First-principles data

* scheelite-type BaWO4 [#88], ruthenium-for-tungsten substitution, sublattice concentration 1/8: DFT-HSE06 calculated widest gap near the Fermi level 2.561 eV, calculated gap between filled and empty levels 2.561 eV, net spin moment of the cell 2 μB, largest spin moment on one atom 0.950 μB
* K3NiO2 [#92], neutral potassium vacancy defect (4-fold site), calculated in a cell of 24 atoms: DFT-PBEsol (remark: doubtful) calculated widest gap near the Fermi level 0.955 eV
* K2FeC4O4 [#70], manganese-for-iron substitution, sublattice concentration 1/4: SCAN+rVV10 calculated widest gap near the Fermi level 2.974 eV, calculated gap between filled and empty levels 0.459 eV
* Ca3V2O8 [#12], tungsten-for-vanadium substitution, sublattice concentration 1/8: DFT-HSE06 (remark: doubtful: the cell isn't fully relaxed) calculated widest gap near the Fermi level 2.952 eV, calculated gap between filled and empty levels 2.173 eV, net spin moment of the cell 1 μB, largest spin moment on one atom 0.760 μB [expt.: undoped Ca3V2O8 (R3c): optical gap = 3.5 eV (fundamental absorption boundary, optical absorption)]